{"formula": "GdCuO3", "sg": "Pnma", "case": "(100) surface, 6.2 Å film", "xc": "hybrid DFT (HSE06)", "ionization potential (IP) [eV]": 6.66}
{"formula": "CsInBr2", "sg": "C2/c", "case": "(001) surface, 13.3 Å film", "xc": "mTASK", "ionization potential (IP) [eV]": 4.66}